Computed values

rev-vdW-DF2 gives BaCu2Bi4 (space group Cmmm) an electronic density of states near the Fermi level (within about 0.2 eV) of 0.518 states/eV per atom.
r2SCAN predicts that the Ru-Ni-Pt-Al compound Ru2Ni3PtAl6 (space group #123) has an electronic density of states near the Fermi level (within about 0.4 eV) of 0.356 states/eV per atom, a modulus of rigidity (Hill average) of 97.71 GPa, an E_VRH of 250.7 GPa, a C11 of 280.9 GPa, a C12 of 154.2 GPa and a C13 of 134.7 GPa.
SevenNet-0 (machine-learned potential) gives nickel oxide (NiO2) (space group #141) (remark: doubtful: it includes the strain energy of another functional's geometry) an energy relative to the P-3m1 phase of 214.6 meV atom⁻¹.
r2SCAN+D3(BJ) predicts that C6H12N2S4 (space group P-1) (remark: doubtful) has an electron effective mass of 0.65 m0.
r2SCAN predicts that Ge3Si3C2 (space group #25) (-1.2% uniaxial strain along [001]) has an onset of the high-absorption region (α ≥ 10/μm) of 2.347 eV, an optical reflectance for 589 nm light of 34.34 %, a refractive index at 589 nm of 3.796, an extinction coefficient k at 589 nm of 0.352, a refractive index at 193 nm of 1.536 and an extinction coefficient k at 193 nm of 3.023.
PBEsol predicts that tantalum niobium tin selenide (Ta3NbSn2Se12) (space group #1) has a theoretical density of 6.832 g cm⁻³, an average nearest-neighbour interatomic distance of 2.479 Å, a cell parameter a of 5.710 Å, a unit-cell edge length b of 7.402 Å, a cell length c of 11.00 Å and an average distance from the Se site to its first coordination shell of 2.568 Å.
PBEsol predicts that manganese ruthenium gold antimonide (Mn2RuAuSb2) (space group #115) (+2% uniaxial strain along [110]) has an electronic density of states near the Fermi level (within about 0.2 eV) of 0.510 states/eV per atom, a spin polarization P close to the Fermi level of 53.98 %, a largest single-site spin moment (m_max) of 3.591 μB, a strain energy of 1.350 meV atom⁻¹ and a σ (uniaxial, tension positive) of 1.138 GPa.
PET-OMat-S (machine-learned potential) gives CrCu3 (space group Pm-3m) (remark: not the ground state) a bulk elastic modulus of 107 GPa.
PBEsol gives indium gallium aluminum antimonide (InGaAlSb3) (space group #8) a cell volume per atom of 26.5 Å³ per atom.
r2SCAN predicts that gold copper phosphide (AuCu5P) (space group #123) has a ΔH_f of -0.05 eV atom⁻¹.
PBEsol gives IrCo4 (space group C2/m) (-0.8% uniaxial strain along [100]) a cell parameter a of 8.254 Å, a unit-cell edge length b of 2.554 Å, a cell length c of 6.117 Å, a theoretical density of 12.77 g cm⁻³, an average nearest-neighbour interatomic distance of 2.438 Å and a minimum distance from Co to its nearest neighbors of 2.420 Å.
r2SCAN+rVV10 predicts that the Nb-W-Co-Cu compound Nb4W2CoCu (space group #166) has a net magnetization of 0.17 μ_B/atom.
PBEsol gives titanium niobium antimonide (TiNbSb) (space group #129) a theoretical bandgap of 0.00 eV.
HSE06 gives Sr2SiPtO6 (space group I4/m) a theoretical bandgap of 1.96 eV.
rev-vdW-DF2 predicts that Hf4TaSe8Te2 (space group #156) has a ΔH_f of -1.11 eV atom⁻¹.
r2SCAN gives iron tin silicide (Fe5Sn2Si) (space group #65) (+1.5% uniaxial strain along [010]) (remark: not the ground state; doubtful: it relaxed to a cell whose proportions differ from the given one's by over 8%) a cell volume per atom of 14.3 Å³ per atom.